Simulation summary

formula & space group & theory & mobility with 10¹⁹ electrons per cm³ at 600 K by AMSET [cm²/(V s)] \\
\hline
CsKIn2Sb8 & C2 & AMSET without the carriers' screening of phonons (r2SCAN's bands fitted to HSE06's, with spin-orbit coupling) & 30 \\